## Cr3 K1 O8 in C2/m, #12
HSE results
calculated band gap: 3.21 eV

## As4 Sc8 Se3 in C2/m, #12
GGA-PBEsol results
calculated band gap: 0.00 eV